{"formula": "LiOH·H₂O", "sg": "C2/m", "xc": "r2SCAN+rVV10", "electron effective mass at 5° from the c axis [mₑ]": 0.48, "effective mass of electrons at an angle of 5° to the normal of the (100) plane [mₑ]": 0.60, "electron mass parallel to the b-axis [mₑ]": 0.61}
{"formula": "PuMnLiO₆", "sg": "P-31c", "xc": "r2SCAN meta-GGA", "in-plane electron effective mass m*ab [mₑ]": 5.9, "effective electron mass in the c direction [mₑ]": 19}
{"formula": "La₃Si₂O₇Cl₃", "sg": "P2₁", "xc": "r2SCAN meta-GGA", "electron mass parallel to the b-axis [mₑ]": 13}
{"formula": "ThWO4(TeO3)", "sg": "P21/c", "xc": "r2SCAN meta-GGA", "electron mass parallel to the b-axis [mₑ]": 1.7, "effective mass of electrons at an angle of 15° to the normal of the (100) plane [mₑ]": 2.0, "electron effective mass at 15° from the c axis [mₑ]": 4.1}
{"formula": "NaCsSiS₃", "sg": "P-1", "xc": "r2SCAN+rVV10", "electron effective mass along an axis tilted 26 degrees from [10−1] [mₑ]": 1.1, "electron effective mass along an axis tilted 4 degrees from [111] [mₑ]": 2.8, "electron effective mass along an axis tilted 17 degrees from [01−1] [mₑ]": 4.7}
{"formula": "C24H32N6O2S4", "sg": "P-1", "xc": "r2SCAN+rVV10", "electron m* at 2° relative to the a axis [mₑ]": 1.7, "electron effective mass at 7° from the b axis [mₑ]": 31}
{"formula": "C₄H₇BF₂N₂O₂", "sg": "P2₁/c", "xc": "r2SCAN+rVV10", "effective mass of electrons at an angle of 8° to the normal of the (100) plane [mₑ]": 6.6, "electron effective mass at 8° from the c axis [mₑ]": 18, "electron mass parallel to the b-axis [mₑ]": 26}
{"formula": "lithium erbium tetraphosphate", "sg": "C2/c", "xc": "r2SCAN meta-GGA", "effective mass of electrons at an angle of 11° to the normal of the (100) plane [mₑ]": 0.51, "electron mass parallel to the b-axis [mₑ]": 0.52, "electron effective mass at 11° from the c axis [mₑ]": 0.57}
{"formula": "skutterudite Ge₃Ir₂Se₃", "xc": "r2SCAN meta-GGA", "in-plane electron effective mass m*ab [mₑ]": 0.48, "effective electron mass in the c direction [mₑ]": 0.37}
{"formula": "C₁₀H₁₄O₄Pd", "sg": "P2₁/c", "xc": "r2SCAN+rVV10", "electron mass parallel to the b-axis [mₑ]": 16, "effective mass of electrons at an angle of 5° to the normal of the (100) plane [mₑ]": 23}
{"formula": "CoMnFeP₃O₁₂", "sg": "Pm", "xc": "r2SCAN+U", "electron mass parallel to the b-axis [mₑ]": 44}
{"formula": "SnRb₃S₃", "sg": "C2/m", "xc": "r2SCAN+rVV10", "electron effective mass at 8° from the c axis [mₑ]": 0.79, "electron mass parallel to the b-axis [mₑ]": 0.87, "effective mass of electrons at an angle of 8° to the normal of the (100) plane [mₑ]": 1.5}
{"formula": "C₄H₁₄N₃O₁₂S₂Tb", "sg": "P-1", "xc": "r2SCAN+rVV10", "electron effective mass along an axis tilted 13 degrees from [110] [mₑ]": 30}
{"formula": "V₄YLa₃O₁₆", "sg": "C222", "xc": "r2SCAN meta-GGA", "me*[100] [mₑ]": 1.1, "electron mass parallel to the b-axis [mₑ]": 1.4, "effective electron mass in the c direction [mₑ]": 1.4}
{"formula": "RaAgTeF", "sg": "P4/nmm", "xc": "r2SCAN+rVV10", "in-plane electron effective mass m*ab [mₑ]": 0.22, "effective electron mass in the c direction [mₑ]": 0.30}
{"formula": "ZnSrBaP₂", "sg": "Cmc2₁", "xc": "r2SCAN+rVV10", "me*[100] [mₑ]": 0.17, "effective electron mass in the c direction [mₑ]": 0.71, "electron mass parallel to the b-axis [mₑ]": 1.1}
{"formula": "Mg₂SbH", "sg": "P2₁/m", "xc": "r2SCAN meta-GGA", "electron m* at 9° relative to the a axis [mₑ]": 0.75, "conduction-band effective mass normal to that direction [mₑ]": 0.28}
{"formula": "In₄RbI₅", "sg": "I4/m", "xc": "r2SCAN+rVV10", "in-plane electron effective mass m*ab [mₑ]": 0.49, "effective electron mass in the c direction [mₑ]": 0.29}
{"formula": "Sn₂PaTl₃S₆", "sg": "C2/m", "xc": "r2SCAN+rVV10", "electron effective mass along an axis tilted 3 degrees from [101] [mₑ]": 9.5, "electron effective mass along an axis tilted 6 degrees from [10−1] [mₑ]": 23, "electron mass parallel to the b-axis [mₑ]": 24}
{"formula": "PaRb₃S₄", "sg": "Cmmm", "xc": "r2SCAN+rVV10", "effective electron mass in the c direction [mₑ]": 2.9, "me*[100] [mₑ]": 37}
{"formula": "PbBa₂As₂O₆", "sg": "R-3m", "xc": "r2SCAN meta-GGA", "in-plane electron effective mass m*ab [mₑ]": 1.3, "effective electron mass in the c direction [mₑ]": 0.79}
{"formula": "MgGa2SnN4", "sg": "I-42m", "xc": "r2SCAN meta-GGA", "in-plane electron effective mass m*ab [mₑ]": 0.17, "effective electron mass in the c direction [mₑ]": 0.17}
{"formula": "SnIn₃Rb₃O₈", "sg": "R-3m", "xc": "r2SCAN meta-GGA", "in-plane electron effective mass m*ab [mₑ]": 0.31, "effective electron mass in the c direction [mₑ]": 0.43}
{"formula": "AlCuCsF₆", "sg": "Pnma", "xc": "r2SCAN meta-GGA", "me*[100] [mₑ]": 7.5, "effective electron mass in the c direction [mₑ]": 20, "electron mass parallel to the b-axis [mₑ]": 39}
{"formula": "GdTlP₂S₆", "sg": "P2₁", "xc": "r2SCAN+rVV10", "electron mass parallel to the b-axis [mₑ]": 32}
{"formula": "calcium zirconium sulfide", "sg": "Pnma", "xc": "r2SCAN meta-GGA", "effective electron mass in the c direction [mₑ]": 1.4, "me*[100] [mₑ]": 1.6, "electron mass parallel to the b-axis [mₑ]": 1.9}
{"formula": "NbMnZn₂O₆", "sg": "P1", "xc": "r2SCAN+U", "electron effective mass at 12° from the c axis [mₑ]": 0.70, "electron m* at 12° relative to the a axis [mₑ]": 0.95}
{"formula": "Ba₃CoC₃N₃", "sg": "P6₃/m", "xc": "r2SCAN meta-GGA", "in-plane electron effective mass m*ab [mₑ]": 0.91, "effective electron mass in the c direction [mₑ]": 1.4}
{"formula": "NpCeLi₂S₄", "sg": "P2/m", "xc": "r2SCAN meta-GGA", "electron effective mass along an axis tilted 5 degrees from [10−1] [mₑ]": 0.68, "me* along [101] [mₑ]": 0.75, "electron mass parallel to the b-axis [mₑ]": 0.82}
{"formula": "PtFeSbO₆", "sg": "P-31c", "xc": "r2SCAN+U", "in-plane electron effective mass m*ab [mₑ]": 6.5, "effective electron mass in the c direction [mₑ]": 8.7}
{"formula": "BaN₂H₆Se₂", "sg": "P-1", "xc": "r2SCAN+rVV10", "electron m* at 11° relative to the a–b plane normal [mₑ]": 0.53, "electron effective mass at 12° from the b axis [mₑ]": 0.78, "electron m* at 11° relative to the a axis [mₑ]": 0.90}
{"formula": "TcTl₂I₂Br₄", "sg": "C2/m", "xc": "r2SCAN+rVV10", "electron mass parallel to the b-axis [mₑ]": 1.3, "electron m* at 16° relative to the a axis [mₑ]": 1.4, "electron m* at 16° relative to the a–b plane normal [mₑ]": 4.7}